Computed values

With our DFT code (PBEsol), we obtain for SiO2: α-quartz with 1 N and 3 O added, in charge state −1, structure efd00d an E_rel (start = 0) of -1.91 eV.
Calculations on Pt-covered Pd(111) at a strain of +1.5% with VASP (RPBE) yield a centre of gravity of the d band of -1.81 eV, a minimum energy change for swapping with a second-layer atom of -0.04 eV, an OH adsorption energy minus the scaling prediction of 0.34 eV and an overpotential for oxygen electroreduction of 0.654 V.
With r²SCAN, we obtain for KCuHgS2 (P21/m) a density ρ of 4.46 g/cc, an energy relative to competing phases of 83 meV atom⁻¹ and a cohesive energy Ec of 2.80 eV/atom.
Calculations on YScS₃ (yttrium scandium sulfide) (Pnma) with r²SCAN+rVV10 yield a formation energy of -2.33 eV/atom.
With r²SCAN, we obtain for Li₂BeSiTe₄ (I4̄) a magnetization M of 0.00 μB/atom.
Calculations on PbAs₂O₆ (P3̄1m) with G0W0 with spin-orbit coupling yield a calculated band gap Eg of 4.51 eV.
Calculations on CdRh₂S₄ (cadmium rhodium sulfide) (Fd3̄m) with r²SCAN yield a density ρ of 5.59 g/cc, an energy relative to competing phases of -8 meV atom⁻¹ and a cohesive energy Ec of 4.07 eV/atom.
With r²SCAN, we obtain for Gd2Os2I (P-6m2) (remark: the magnetic order is undecided) a maximum on-site magnetic moment of 7.18 μ_B, a magnetisation μ0M of 1.30 T, an abs((N_↑ − N_↓)/(N_↑ + N_↓)) at EF of 28 % and an E(lowest non-FM order) − E(FM) of 4 meV per magnetic atom.
Calculations on cubic SrVO₃ with r²SCAN yield a magnetization M of 0.20 μB/atom.
Calculations on ZnTe, doped with 10^17 cm⁻³ Li, grown at 825 °C with anion share 1 and 10^−1 bar of hydrogen, annealed at 500 °C with VASP (PBEsol with hybrid band edges) yield a decimal logarithm of the hole number density per cubic centimetre of 17.42, a log₁₀(solubility/cm⁻³) of 20.74 and a thermodynamic supersaturation of -0.840 eV.
Calculations on CuInSe2 with 17% CuInS2, doped with 10^15 cm⁻³ Na, grown at 350 °C with anion share 1 and copper share 0.75 with HSE (33% exact exchange) defect energies with mass action yield a decimal logarithm of the hole number density per cubic centimetre of 17.61, a log10 of the compensating charge density in cm⁻³ of 12.84 and a thermodynamic supersaturation of -0.183 eV.
With GGA-PBEsol, we obtain for β-Li₃N (P6₃/mmc) a magnetization M of 0.00 μB/atom.
Calculations on hexagonal perovskite BaNiO₃ with r²SCAN+U yield a density ρ of 6.13 g/cc and an energy relative to competing phases of -70 meV atom⁻¹.
With our DFT code (PBEsol), we obtain for GaN: GaN with 2 C and 1 Si added, and 1 Ga and 1 N removed, in charge state +2, structure 0b7c1b an E_rel (start = 0) of -1.52 eV.
Calculations on HfO2: monoclinic HfO2 with 4 O added, structure a3a176 with our DFT code (PBEsol) yield an E_rel (start = 0) of -0.33 eV.
Calculations on CmAl₄ (Imma) with r²SCAN yield a formation energy of -0.33 eV/atom.